- Co₂Ta (No. 227): r2SCAN average DOS within approximately ±0.4 eV of the Fermi level 1.001 states/eV per atom, degree of spin polarisation around EF 5.70 %, max. atomic spin moment ms 1.503 μB
- InNi₂Cu₂Sb (No. 44), (1,1) superlattice: LAK average DOS within approximately ±0.4 eV of the Fermi level 0.549 states/eV per atom
- Ba2Ca2Mg3Cd (Cmm2), 2 + 2 superlattice: optB88-vdW average DOS within approximately ±0.4 eV of the Fermi level 0.902 states/eV per atom
- CoFeRu₄Sc₆ (No. 123), (2,2) superlattice: HISS average DOS within approximately ±0.4 eV of the Fermi level 0.333 states/eV per atom, degree of spin polarisation around EF -6.64 %, max. atomic spin moment ms 3.017 μB